Computed values

At the Stillinger-Weber (force field) level, Cd4S3Se (Cm) shows a volume of 26 Å³/atom.
In experiments on ZrO2 (amorphous), the mean surface energy is 0.7 J/m² (surface enthalpy, derived from calorimetric data). According to PBE, the (110) surface plane of anatase-type ZrO2 (7.1 Å thick) (remark: doubtful: it includes the strain energy of another functional's geometry) has a surface energy of 1.5 J/m2.